| formula | space group | case | functional | cell volume per atom [Å³ per atom] |
|---|---|---|---|---|
| HfZr2N3 | C2/m | -1% uniaxial strain along [001] | PBEsol | 11.6 |